Simulation summary

diamond cubic Si [Fd-3m], As on Si's site next to Zn on Si's site, charge 0, spin 1/2, about Cs symmetry, nucleus: Si with 4 Si at 2.35 to 2.36 Å, 3.81 Å from the atom with the most spin, mean of 2 alike, the higher in isotropic coupling's size of 2 such; PBEsol on HSE06 geometries (remark: the isotropic part lacks core polarization); isotropic hyperfine constant a(²⁹Si) -5.31 MHz; anisotropic part b of the silicon-29 hyperfine interaction (where A∥ = a + 2b) -2.38 MHz
3C-silicon carbide [F-43m], O–vacancy complex (O(C)–V(Si)), 3C polytype, charge +1, spin 3/2, about C3v symmetry, nucleus: Si with 4 C at 1.88 to 1.89 Å, 4.61 Å from the atom with the most spin, mean of 6 alike; HSE06 (remark: a state with opposed spins is lower; not HSE06's ground state; the isotropic part lacks core polarization); isotropic hyperfine constant a(²⁹Si) -2.17 MHz; anisotropic part b of the silicon-29 hyperfine interaction (where A∥ = a + 2b) -0.44 MHz